{"compound": "TaPtCuZn", "space_group": "F-43m, no. 216", "method": "PBEsol", "c44 [GPa]": 87.68, "Poisson's ratio from the Hill-averaged bulk and shear moduli": 0.438}
{"compound": "Na3LiWO5", "space_group": "P-1, no. 2", "system": "(100) surface, 10.4 Å film", "method": "GAM", "electron affinity [eV]": 0.95}